Calculations on Co3Ni2 (P4/mmm, no. 123) with r2SCAN+rVV10 yield a calculated band gap of 0.00 eV.

Calculations on C32H34N2O2S2 (P-1, no. 2) (pressurized to 3 GPa) with LDA yield a calculated band gap of 0.65 eV.